{"formula": "WO2 adspecies on the Si termination of tetragonal WSi2(112)", "xc": "detailed balance with unit sticking on rev-vdW-DF2", "remark": "this method missed its lab check on binding energies; the surface itself rearranges", "log₁₀ of the desorption rate coefficient in s⁻¹ at 200 °C": -44.0, "log₁₀ of the desorption rate coefficient in s⁻¹ at 300 °C": -33.2, "log₁₀ of the desorption rate coefficient in s⁻¹ at 400 °C": -25.7}
{"formula": "AlCl3* on Ir(111)", "xc": "detailed balance with unit sticking on r²SCAN+rVV10//rev-vdW-DF2", "remark": "the same calculation in rev-vdW-DF2 missed its lab check on binding energies", "log₁₀ of the desorption rate coefficient in s⁻¹ at 200 °C": -8.7, "log₁₀ of the desorption rate coefficient in s⁻¹ at 300 °C": -4.3, "log₁₀ of the desorption rate coefficient in s⁻¹ at 400 °C": -1.3}
{"formula": "SiH3I adsorbed on C54-TiSi2(111) with Si termination", "xc": "detailed balance with unit sticking on optB88-vdW//rev-vdW-DF2", "remark": "the same calculation in rev-vdW-DF2 missed its lab check on binding energies; a pose with a barely broken bond is lower; some starts fell apart, so it may be short-lived", "log₁₀ of the desorption rate coefficient in s⁻¹ at 200 °C": 11.2, "log₁₀ of the desorption rate coefficient in s⁻¹ at 300 °C": 11.8, "log₁₀ of the desorption rate coefficient in s⁻¹ at 400 °C": 12.2}
{"formula": "Al(CH3)2F on the Al-terminated (110) surface of Al3Ti", "xc": "detailed balance with unit sticking on optB88-vdW//rev-vdW-DF2", "remark": "the same calculation in rev-vdW-DF2 missed its lab check on binding energies; some starts fell apart, so it may be short-lived", "log₁₀ of the desorption rate coefficient in s⁻¹ at 200 °C": 4.1, "log₁₀ of the desorption rate coefficient in s⁻¹ at 300 °C": 6.4, "log₁₀ of the desorption rate coefficient in s⁻¹ at 400 °C": 8.0}
{"formula": "Ti(C6H6)2* on N/Ti-terminated TiN(100)", "xc": "detailed balance with unit sticking on rev-vdW-DF2", "remark": "this method missed its lab check on binding energies", "log₁₀ of the desorption rate coefficient in s⁻¹ at 200 °C": 7.5, "log₁₀ of the desorption rate coefficient in s⁻¹ at 300 °C": 9.1, "log₁₀ of the desorption rate coefficient in s⁻¹ at 400 °C": 10.2}
{"formula": "SiF4* on Mo(321)", "xc": "detailed balance with unit sticking on optB88-vdW//rev-vdW-DF2", "remark": "the same calculation in rev-vdW-DF2 missed its lab check on binding energies", "log₁₀ of the desorption rate coefficient in s⁻¹ at 200 °C": 11.5, "log₁₀ of the desorption rate coefficient in s⁻¹ at 300 °C": 12.0, "log₁₀ of the desorption rate coefficient in s⁻¹ at 400 °C": 12.3}
{"formula": "EtCpH adsorbed on Al/Ni-terminated NiAl(110)", "case": "EtCpH: 1-ethylcyclopentadiene", "xc": "detailed balance with unit sticking on rev-vdW-DF2", "remark": "this method missed its lab check on binding energies", "log₁₀ of the desorption rate coefficient in s⁻¹ at 200 °C": 10.0, "log₁₀ of the desorption rate coefficient in s⁻¹ at 300 °C": 11.3, "log₁₀ of the desorption rate coefficient in s⁻¹ at 400 °C": 12.2}
{"formula": "Al(Me-amd)Cl2 adsorbed on Al-terminated θ-CuAl2(001)", "case": "Me-amd: N,N'-dimethylacetamidinate", "xc": "detailed balance with unit sticking on r²SCAN+rVV10//rev-vdW-DF2", "remark": "the same calculation in rev-vdW-DF2 missed its lab check on binding energies", "log₁₀ of the desorption rate coefficient in s⁻¹ at 200 °C": 0.7, "log₁₀ of the desorption rate coefficient in s⁻¹ at 300 °C": 4.4, "log₁₀ of the desorption rate coefficient in s⁻¹ at 400 °C": 6.9}
{"formula": "adsorbed IrF3 on the Si-terminated (011) facet of IrSi (axes chosen so that b < a < c)", "xc": "detailed balance with unit sticking on r²SCAN+rVV10//rev-vdW-DF2", "remark": "the same calculation in rev-vdW-DF2 missed its lab check on binding energies; some starts fell apart, so it may be short-lived", "log₁₀ of the desorption rate coefficient in s⁻¹ at 200 °C": -39.3, "log₁₀ of the desorption rate coefficient in s⁻¹ at 300 °C": -29.3, "log₁₀ of the desorption rate coefficient in s⁻¹ at 400 °C": -22.3}
{"formula": "SiHCl3 adspecies on the Si termination of tetragonal MoSi2(112)", "xc": "detailed balance with unit sticking on optB88-vdW//rev-vdW-DF2", "remark": "the same calculation in rev-vdW-DF2 missed its lab check on binding energies", "log₁₀ of the desorption rate coefficient in s⁻¹ at 200 °C": 11.2, "log₁₀ of the desorption rate coefficient in s⁻¹ at 300 °C": 11.9, "log₁₀ of the desorption rate coefficient in s⁻¹ at 400 °C": 12.4}
{"formula": "Al(CH3)2F* on W(110)", "xc": "detailed balance with unit sticking on rev-vdW-DF2", "remark": "this method missed its lab check on binding energies; a bond is so stretched that an adsorbate may be little more than its pieces; some starts fell apart, so it may be short-lived", "log₁₀ of the desorption rate coefficient in s⁻¹ at 200 °C": -2.1, "log₁₀ of the desorption rate coefficient in s⁻¹ at 300 °C": 1.5, "log₁₀ of the desorption rate coefficient in s⁻¹ at 400 °C": 4.0}
{"formula": "SiI2 adsorbed on Si-terminated ZrSi2(021) (axes c < a < b)", "xc": "detailed balance with unit sticking on RPBE//rev-vdW-DF2", "remark": "the same calculation in rev-vdW-DF2 missed its lab check on binding energies", "log₁₀ of the desorption rate coefficient in s⁻¹ at 200 °C": 1.2, "log₁₀ of the desorption rate coefficient in s⁻¹ at 300 °C": 3.9, "log₁₀ of the desorption rate coefficient in s⁻¹ at 400 °C": 5.8}
{"formula": "NbBr3 on the Si-terminated (10-12) surface of NbSi2", "xc": "detailed balance with unit sticking on RPBE//rev-vdW-DF2", "remark": "the same calculation in rev-vdW-DF2 missed its lab check on binding energies; the surface itself rearranges", "log₁₀ of the desorption rate coefficient in s⁻¹ at 200 °C": -13.2, "log₁₀ of the desorption rate coefficient in s⁻¹ at 300 °C": -7.6, "log₁₀ of the desorption rate coefficient in s⁻¹ at 400 °C": -3.7}
{"formula": "SiHCl3* on Co/Si-terminated CoSi2(110)", "xc": "detailed balance with unit sticking on optB88-vdW//rev-vdW-DF2", "remark": "the same calculation in rev-vdW-DF2 missed its lab check on binding energies; some starts fell apart, so it may be short-lived", "log₁₀ of the desorption rate coefficient in s⁻¹ at 200 °C": 11.1, "log₁₀ of the desorption rate coefficient in s⁻¹ at 300 °C": 11.9, "log₁₀ of the desorption rate coefficient in s⁻¹ at 400 °C": 12.4}
{"formula": "Al(CH3)Cl2* on Rh(211)", "xc": "detailed balance with unit sticking on r²SCAN+rVV10//rev-vdW-DF2", "remark": "the same calculation in rev-vdW-DF2 missed its lab check on binding energies; some starts fell apart, so it may be short-lived; the slab's lower magnetic state isn't used", "log₁₀ of the desorption rate coefficient in s⁻¹ at 200 °C": -16.9, "log₁₀ of the desorption rate coefficient in s⁻¹ at 300 °C": -10.9, "log₁₀ of the desorption rate coefficient in s⁻¹ at 400 °C": -6.7}
{"formula": "CoI2 adsorbed on Co(0001)", "xc": "detailed balance with unit sticking on optB88-vdW//rev-vdW-DF2", "remark": "the same calculation in rev-vdW-DF2 missed its lab check on binding energies", "log₁₀ of the desorption rate coefficient in s⁻¹ at 200 °C": -25.3, "log₁₀ of the desorption rate coefficient in s⁻¹ at 300 °C": -17.9, "log₁₀ of the desorption rate coefficient in s⁻¹ at 400 °C": -12.7}
{"formula": "H2* on Al/Sc-terminated Al3Sc(111)", "xc": "detailed balance with unit sticking on optB88-vdW//rev-vdW-DF2", "remark": "the same calculation in rev-vdW-DF2 missed its lab check on binding energies", "log₁₀ of the desorption rate coefficient in s⁻¹ at 200 °C": 11.9, "log₁₀ of the desorption rate coefficient in s⁻¹ at 300 °C": 12.2, "log₁₀ of the desorption rate coefficient in s⁻¹ at 400 °C": 12.4}
{"formula": "CH2CHI* on Pt(111)", "xc": "detailed balance with unit sticking on r²SCAN+rVV10//rev-vdW-DF2", "remark": "the same calculation in rev-vdW-DF2 missed its lab check on binding energies", "log₁₀ of the desorption rate coefficient in s⁻¹ at 200 °C": -9.6, "log₁₀ of the desorption rate coefficient in s⁻¹ at 300 °C": -4.8, "log₁₀ of the desorption rate coefficient in s⁻¹ at 400 °C": -1.5}
{"formula": "CH3CH(CH3)NCHCHNC(CH2)CH3 adsorbed on Al/Co-terminated CoAl(110)", "xc": "detailed balance with unit sticking on r²SCAN+rVV10//rev-vdW-DF2", "remark": "the same calculation in rev-vdW-DF2 missed its lab check on binding energies; the slab's lower magnetic state isn't used", "log₁₀ of the desorption rate coefficient in s⁻¹ at 200 °C": -26.2, "log₁₀ of the desorption rate coefficient in s⁻¹ at 300 °C": -17.9, "log₁₀ of the desorption rate coefficient in s⁻¹ at 400 °C": -12.1}
{"formula": "CH3CHCHC(CH3)O* on Al/Ir-terminated IrAl(110)", "xc": "detailed balance with unit sticking on rev-vdW-DF2", "remark": "this method missed its lab check on binding energies", "log₁₀ of the desorption rate coefficient in s⁻¹ at 200 °C": -0.3, "log₁₀ of the desorption rate coefficient in s⁻¹ at 300 °C": 3.2, "log₁₀ of the desorption rate coefficient in s⁻¹ at 400 °C": 5.6}
{"formula": "TaI4 on the Si-terminated (10-12) surface of TaSi2", "xc": "detailed balance with unit sticking on optB88-vdW//rev-vdW-DF2", "remark": "the same calculation in rev-vdW-DF2 missed its lab check on binding energies", "log₁₀ of the desorption rate coefficient in s⁻¹ at 200 °C": -19.1, "log₁₀ of the desorption rate coefficient in s⁻¹ at 300 °C": -12.6, "log₁₀ of the desorption rate coefficient in s⁻¹ at 400 °C": -8.1}
{"formula": "SiCl3N(CH3)2 adsorption on Si-terminated MnP-type RhSi(011), axes ordered b < a < c", "xc": "detailed balance with unit sticking on rev-vdW-DF2", "remark": "this method missed its lab check on binding energies", "log₁₀ of the desorption rate coefficient in s⁻¹ at 200 °C": 8.6, "log₁₀ of the desorption rate coefficient in s⁻¹ at 300 °C": 10.3, "log₁₀ of the desorption rate coefficient in s⁻¹ at 400 °C": 11.4}
{"formula": "HCHO adsorbate on a Ni/Si-terminated NiSi(010) slab (bulk axes b < a < c)", "xc": "detailed balance with unit sticking on optB88-vdW//rev-vdW-DF2", "remark": "the same calculation in rev-vdW-DF2 missed its lab check on binding energies", "log₁₀ of the desorption rate coefficient in s⁻¹ at 200 °C": -7.1, "log₁₀ of the desorption rate coefficient in s⁻¹ at 300 °C": -2.9, "log₁₀ of the desorption rate coefficient in s⁻¹ at 400 °C": 0.1}
{"formula": "HCl adsorbed on Ru/Si-terminated CsCl-type RuSi(110)", "xc": "detailed balance with unit sticking on r²SCAN+rVV10//rev-vdW-DF2", "remark": "the same calculation in rev-vdW-DF2 missed its lab check on binding energies", "log₁₀ of the desorption rate coefficient in s⁻¹ at 200 °C": 11.1, "log₁₀ of the desorption rate coefficient in s⁻¹ at 300 °C": 11.6, "log₁₀ of the desorption rate coefficient in s⁻¹ at 400 °C": 11.9}